DFT results

| Formula | Symmetry | System | Method | Remark | Result |
|---|---|---|---|---|---|
| HfAs | R3m, no. 160 | neutral arsenic-site vacancy (site 2 of 2), periodic cell with 28 atoms | PBEsol | - | density of states within about 0.4 eV of the Fermi energy 0.356 states/eV per atom |
| Ag2Cu7Al3 | Imm2 | neutral Al vacancy (next to 2 Ag and 10 Cu), 36-atom cell | r2SCAN+D4 | - | density of states within about 0.4 eV of the Fermi energy 0.286 states/eV per atom |
| Cs₂Y₂S₃Te | P3m1, no. 156 | (11-20) surface plane, 8.3 Å thick film | HISS+SOC | - | ionisation energy 4.4 eV |
| α-silver metavanadate | - | (001) surface plane, 5.3 Å thick film | PBEsol | - | electron affinity 5.2 eV |
| Mg3LaY2Ir3 | Amm2 | - | PBEsol | - | cell volume per atom 21 Å3/atom |
| In₂Sb₄Se₄Te₅ | Cm, no. 8 | atomically thin sheet, 2-layer slab | rVV10 | - | theoretical bandgap 0.2 eV |
| Ti3CuAg2Al9 | R3 | - | PBEsol | - | density of states within about 0.4 eV of the Fermi energy 0.605 states/eV per atom; energy relative to the composition-weighted average of TiCuAl₃ and TiAgAl₃ in their P3m1 forms 3.438 meV atom⁻¹ |
| ScPdP | Pnma, no. 62 | (010) surface plane, 7.6 Å thick film | r2SCAN+SOC | - | electron affinity 3.8 eV |
| Hg2SiS4 | I-42m | (100) surface, 8.7 Å film | HSEsol | - | theoretical lowest direct band-gap energy E_dir 3.057 eV |
| MnNi₃ | P6₃/mmc, no. 194 | iron at the manganese position, site fraction 1/6 | PBEsol | - | substitution energy -0.1 eV |
| In₂Ga₂AlAs₅ | I-4m2, no. 119 | zinc at the indium position, site fraction 1/6 | PBEsol | doubtful: it relaxed to a cell whose proportions differ from the given one's by over 8% | substitution energy 0.5 eV |
| BaTiO3 | C2221 | Y substituting for Ba (site 1 of 2), 1 in 6 | r2SCAN+rVV10 | - | substitution energy 0.2 eV |